Crystal, Theory, Shortest C–Mo bond length between adsorbate and surface [angstrom], Shortest N–Mo bond length between adsorbate and surface [angstrom], r(C–H) within the adsorbate [angstrom], max. C-N bond length (adsorbate) [angstrom]
CH3NCH adsorbed on Mo(110), rev-vdW-DF2, 2.15, 2.17, 1.10, 1.48